β-CeZnPO, +0.75% biaxial strain parallel to (10-10) / mBEEF / electronic DOS in a window of about ±0.2 eV centered on the Fermi energy: 0.271 states/eV per atom / spin polarization near EF: 100 % / largest atomic spin magnetic moment: 0.911 μ_B